DFT results

When the band of the rock of CH3 bonded to C (mixed with the twist of CH2 bonded to C and Zn; the higher in wavenumber of 2 such; one mode per cell) at the reacting site after the step O-H* + ZnEt2 → O-ZnEt* + C2H6 on amorphous InGaZnO₄ surface model (OH coverage = 6.9 nm⁻²) (cell area 1.2 nm²) is calculated with r²SCAN+rVV10 (remark: such values missed their lab check in r2SCAN+rVV10; one small patch, and a learned potential made the glass; noisy force constants; the product may have lower forms), the harmonic vibrational wavenumber ν̃ is 1253 cm⁻¹ and the ω_harm (D in place of H) is 977 cm⁻¹.
When Mg_Ga-N_O in monoclinic Ga₂O₃ (charge +3, at a 6-fold site of Ga and a 3-fold site of O, C1 symmetry, local vibrational mode: the highest of 2) is calculated with r2SCAN (remark: its lab check passed, but had no case like this), the ω_harm is 1106 cm⁻¹ and the localised-mode wavenumber in the harmonic approximation for ¹⁵N rather than ¹⁴N on the defect's N site is 1085 cm⁻¹.
When a gain peak (mostly the C-O stretch of CO bonded to Ru) in the infrared difference spectrum (after less before, reacting groups only, field normal to the surface, 20 cm-1 line width) of the step Ni(CO)4 → Ni(CO)3* + CO* on adsorbate-free Ru(0001) (cell area 1.0 nm²) is calculated with r²SCAN+rVV10 (remark: such values missed their lab check in r2SCAN+rVV10; the product may have lower forms), the harmonic vibrational wavenumber ν̃ is 2027 cm⁻¹.
We ran rev-vdW-DF2 on the band of the O-C stretch of CH3 bonded to O (mixed with the Si-O stretch of O bonded to C and Si; 3 modes per cell) at the reacting site after the step O-H* + Si(nPr)(OMe)3 → O-Si(OMe)3* + C3H8 on amorphous SiO₂ surface model (OH coverage = 4.1 nm⁻²) (cell area 1.5 nm²) (remark: such values missed their lab check in r2SCAN+rVV10; one small patch, and a learned potential made the glass; the product may have lower forms) and found that its intensity-weighted average harmonic wavenumber is 1059 cm⁻¹.
We ran r2SCAN on N_O-N_O in B1 MgO (charge +4, C2v symmetry, local vibrational mode: the only one, mainly a stretch of N-N) (remark: its lab check passed, but had no case like this) and found that its ω_harm is 2112 cm⁻¹ and its harmonic vibrational wavenumber after double ¹⁴N → ¹⁵N substitution of the defect's two N atoms is 2041 cm⁻¹.
We ran PBEsol on the band of the antisymmetric C-H stretch of CH3 bonded to Si (2 modes per cell) at the reacting site after the step SiMe3(NMe2) → SiMe3* + NMe2* on adsorbate-free Mo(110) (cell area 1.1 nm²) (remark: such values missed their lab check in r2SCAN+rVV10; the product may have lower forms) and found that its intensity-weighted average harmonic wavenumber is 3022 cm⁻¹.
When the band of the symmetric C-H stretch of CH3 bonded to Si (the higher in wavenumber of 2 such; 2 modes per cell) at the reacting site after the step SiMe3(NMe2) → SiMe3* + NMe2* on bare GaN(10-10) (1.0 nm² cell) is calculated with rev-vdW-DF2 (remark: the product may have lower forms), the intensity-weighted average harmonic wavenumber is 2936 cm⁻¹.
We ran HSE06 at r²SCAN's lattice on N_O-Sc_Hf in HfZrO₄ [#7] (polar orthorhombic phase, Hf and Zr in alternate (001) planes, charge +1, at a 3-fold site of O, C1 symmetry, local vibrational mode: the only one, mainly a stretch of O-N) (remark: its lab check passed, but had no case like this) and found that its ω_harm is 1039 cm⁻¹.
We ran rev-vdW-DF2 on the band of the wag of NH2 bonded to Ru and Si (one mode per cell) at the reacting site after the step Ru(dmbd)(CO)3 → Ru(dmbd)(CO)2* + CO (dmbd = 2,3-dimethylbutadiene) on β-Si3N4(0001) with 6.0 NH2 and 6.0 NH per nm² (1.5 nm² cell) (remark: such values missed their lab check in r2SCAN+rVV10; the product may have lower forms) and found that its harmonic vibrational wavenumber ν̃ is 935 cm⁻¹.
When Y_Al-Hᵢ in w-AlN (charge +1, Cs symmetry, local vibrational mode: the 3rd highest of 4, a bend or wag of H across its bond to N) is calculated with HSE06 at r²SCAN's lattice, the ω_harm is 978 cm⁻¹.
When the band of the up-and-down vibration of H bonded to three Rh (one mode per cell) at the reacting site after the step H2O → OH* + H* (H2O dissociates at a bond to H) on adsorbate-free Rh(111) (cell area 1.0 nm²) is calculated with rev-vdW-DF2 (remark: such values missed their lab check in r2SCAN+rVV10; the product may have lower forms), the harmonic vibrational wavenumber ν̃ is 1116 cm⁻¹.
When Mg_Sc-N_O in bixbyite Sc₂O₃ (charge +1, C1 symmetry, local vibrational mode: the only one, mainly a stretch of O-N) is calculated with HSE06 at r²SCAN's lattice (remark: its lab check passed, but had no case like this), the ω_harm is 1074 cm⁻¹.
When Si_Zr-Si_Zr in monoclinic ZrO₂ [#14] (charge 0, C1 symmetry, local vibrational mode: the 2nd highest of 3) is calculated with RPBE at r²SCAN's lattice (remark: its lab check passed, but had no case like this), the harmonic frequency calculated in the 72-atom host supercell with one k-point is 861 cm⁻¹.
We ran RPBE at r²SCAN's lattice on Al on La's site next to Sr on La's site in hexagonal La2O3 [P-3m1] (charge -1, C1 but nearly Cs symmetry, local vibrational mode: the highest of 4, mainly a stretch of O-Al) (remark: its lab check passed, but had no case like this) and found that its ω_harm is 656 cm⁻¹.
When Si_Ga-Zn_Ga in zinc-blende GaAs (charge 0, Cs symmetry, local vibrational mode: the highest of 3) is calculated with r2SCAN, the ω_harm is 383 cm⁻¹, the harmonic frequency calculated in the 64-atom host supercell with one k-point is 384 cm⁻¹ and the harmonic wavenumber for ²⁸Si → ³⁰Si isotopic substitution at the Si atom of the defect is 372 cm⁻¹.
When the band of the antisymmetric C-H stretch of CH3 bonded to Si (2 modes per cell) at the reacting site after the step SiH3CH3(g) → SiH3* + CH3* (at the two atoms of one dimer (bare Si and bare Si)) on (2×1) Si(001) with H termination everywhere else (cell area 2.4 nm²) is calculated with rev-vdW-DF2 (remark: the product may have lower forms), the intensity-weighted average harmonic wavenumber is 3016 cm⁻¹.
We ran HSE06 at r²SCAN's lattice on C_Al-C_O in α-Al₂O₃ (charge 0, C1 symmetry, local vibrational mode: the 2nd highest of 3) (remark: its lab check passed, but had no case like this) and found that its ω_harm is 1154 cm⁻¹.
We ran r2SCAN on Al_Zn-N_Te in cubic ZnTe (charge 0, C3v symmetry, local vibrational mode: the 4th highest of 4 found about its light atoms, 2-fold degenerate) (remark: further local modes may be missing) and found that its ω_harm is 256 cm⁻¹.
When Si_Ga-Te_P in zinc-blende GaP [#216] (charge 0, C3v symmetry, local vibrational mode: the 2nd highest of 3, mostly of atoms other than the defect's Si, 2-fold degenerate, in a phonon gap) is calculated with r2SCAN (remark: its lab check passed, but had no case like this), the ω_harm is 320 cm⁻¹, the harmonic frequency calculated in the 64-atom host supercell with one k-point is 322 cm⁻¹ and the harmonic wavenumber for ²⁸Si → ³⁰Si isotopic substitution at the Si atom of the defect is 320 cm⁻¹.
We ran r²SCAN+rVV10 on the band of the torsion of CH3 bonded to N (mixed with the skeletal bend at Hf bonded to three N and O; 2 modes per cell) at the reacting site after the step O-H* + Hf(NMe2)4 → O-Hf(NMe2)3* + HNMe2 on Si₀.₅Ge₀.₅(100), dimers OH-terminated on Si and H-terminated on Ge, alternating sides along the row (cell area 1.2 nm²) (remark: one random arrangement of the alloy; the product may have lower forms) and found that its intensity-weighted average harmonic wavenumber is 304 cm⁻¹ and its ω_harm (D in place of H) is 227 cm⁻¹.
When Ga_Sn-Hᵢ in rutile SnO₂ [#136] (charge 0, Cs symmetry, local vibrational mode: the 3rd highest of 4, a bend or wag of H across its bond to O) is calculated with r2SCAN, the ω_harm is 883 cm⁻¹ and the harmonic LVM frequency with one ¹⁶O located 0.98 Å from the defect H replaced by ¹⁸O is 879 cm⁻¹.
When Ta_W-Hᵢ in 2H-WSe₂ [#194] (2H polytype, at the measured lattice, charge 0, C2v symmetry, local vibrational mode: the 2nd highest of 3) is calculated with RPBE, the ω_harm is 1354 cm⁻¹.
When the band of the rock of CH3 bonded to C (mixed with the rock of CH2 bonded to C and N; the lower in wavenumber of 2 such; one mode per cell) at the reacting site after the step O-H* + Hf(NEtMe)4 → O-Hf(NEtMe)3* + HNEtMe on fully passivated Ge(100)-2×1 with one OH on each dimer atom along one side of the row and one H on each along the other (cell area 1.3 nm²) is calculated with r²SCAN+rVV10 (remark: the product may have lower forms), the harmonic vibrational wavenumber ν̃ is 818 cm⁻¹ and the ω_harm (D in place of H) is 599 cm⁻¹.
We ran rev-vdW-DF2 on the band of the C-H stretch of CH bonded to two C and Ir (the higher in wavenumber of 2 such; 4 modes per cell) at the reacting site after the step RuCp2 → Ru(C5H5)* + C5H5* on Ir(111) with fcc-site O at one-quarter-monolayer coverage in a (2×2) arrangement (cell area 1.0 nm²) (remark: such values missed their lab check in r2SCAN+rVV10; the product may have lower forms) and found that its intensity-weighted average harmonic wavenumber is 3102 cm⁻¹.
We ran rev-vdW-DF2 on the band of the rock of CH3 bonded to Si (the highest in wavenumber of 3 such; 3 modes per cell) at the reacting site after the step SiMe3(NMe2) → SiMe3* + NMe2* on adsorbate-free Cu(111) (cell area 0.9 nm²) (remark: such values missed their lab check in r2SCAN+rVV10; the product may have lower forms) and found that its intensity-weighted average harmonic wavenumber is 813 cm⁻¹.
We ran r2SCAN on Ti_In-Oᵢ in bixbyite In₂O₃ (charge -1, C1 symmetry, local vibrational mode: the 3rd highest of 4) (remark: its lab check passed, but had no case like this) and found that its ω_harm is 690 cm⁻¹ and its harmonic frequency ω with the defect oxygen atom labeled as ¹⁸O instead of ¹⁶O is 685 cm⁻¹.
We ran PBEsol on the band of the bend of OH bonded to two Hf (the 4th highest in wavenumber of 4 such; one mode per cell) at the reacting site after the step O-H* + RuCp2 → O-Ru(C5H5)* + CpH on hydroxylated m-HfO₂(-111) (2.3 terminal OH and 2.3 μ-OH per nm²) (cell area 1.3 nm²) (remark: such values missed their lab check in r2SCAN+rVV10; the product may have lower forms) and found that its harmonic vibrational wavenumber ν̃ is 712 cm⁻¹.
We ran r2SCAN on Li_Zn-Li_Zn in sphalerite ZnSe (charge 0, Cs symmetry, local vibrational mode: the 4th highest of 4, mainly a stretch of Se-Li) and found that its ω_harm is 405 cm⁻¹ and its harmonic wavenumber with ⁶Li in place of ⁷Li at both of the defect's Li is 435 cm⁻¹.
We ran HSE06 at r²SCAN's lattice on P on In's site in zinc-blende InP [F-43m] (charge 0, C3v symmetry, local vibrational mode: the highest of 6, 2-fold degenerate) and found that its harmonic frequency calculated in the 64-atom host supercell with one k-point is 413 cm⁻¹.
We ran r2SCAN on N_O-V_Zn in wurtzite ZnO (charge +1, C1 symmetry, local vibrational mode: the highest of 3, mainly a stretch of O-N) (remark: its lab check passed, but had no case like this; the defect's name may not fit its relaxed structure) and found that its ω_harm is 1477 cm⁻¹, its localised-mode wavenumber in the harmonic approximation for ¹⁵N rather than ¹⁴N on the defect's N site is 1451 cm⁻¹ and its harmonic LVM frequency with one ¹⁶O located 1.24 Å from the defect N replaced by ¹⁸O is 1437 cm⁻¹.